Computed values

Calculations on rhodium ditelluride (C2/m) with r²SCAN yield a r2SCAN square-wire resistivity ρ (w = 8 nm, T = 300 K) of 59.0 uOhm cm.

Calculations on CsRb2PtGe4 (Pmmn) with r2SCAN+rVV10 yield a maximum-to-median ratio of the three principal plasma frequencies of 5.7.